Computed values

Crystal & Space group & System & Functional & Mean distance from In to its 4 nearest neighbours [Å] & Mean distance from Sc to its 4 nearest neighbours [Å] \\
\hline
ScInNb$_2$O$_8$ & P2, #3 & superlattice with 1/1 periodicity & hybrid DFT (HSE06) & 2.099 & 2.041 \\